{"formula": "RbO2Cl", "sg": "Cmcm, no. 63", "case": "-1% biaxial strain in the (001) plane", "xc": "HSE06", "calculated direct gap Eg,dir [eV]": 4.743}
{"formula": "AlBN2", "sg": "Pmc21", "case": "at 6 GPa", "xc": "LAK", "calculated direct gap Eg,dir [eV]": 5.753}